First-principles data

Zr3TiO8 [Amm2] | DFT (LDA) (remark: doubtful: it includes the strain energy of another functional's geometry) | formation energy from the elements -3.68 eV per atom